{"formula": "β-ZrF4(100) with one additional formula unit of ZrF4", "case": "ligand transfer F* + SnCl4 → Cl* + SnFCl3, which hands Cl to the added Zr atom (originally bonded to 6 F), 1.54 nm² surface cell", "xc": "r²SCAN+rVV10", "length of the newly formed Cl-Zr bond in the product [Å]": 2.33}